compound; system; functional; remark; energy change on reactive adsorption of the gas-phase molecule (negative if exothermic) [eV]
SiH2Cl2 on the fluorinated (001) surface of monoclinic ZrO2 carrying 7.5 bridging F atoms per nm²; coverage 0.93 per nm², reacted: split into SiH2Cl (on O and Zr) and Cl (on Zr), 1 Si-Cl bond opened; ωB97M-V//r2SCAN+rVV10; "not checked against measurements; other products may be lower"; -1.95
O2 adsorbed on α-cristobalite SiO2(101) with 4.9 OCH3 per nm²; coverage 0.61 per nm², reacted: O2H (with H from the surface, on C); RPBE-D3//r2SCAN+rVV10; "not checked against measurements; other products may be lower"; -1.00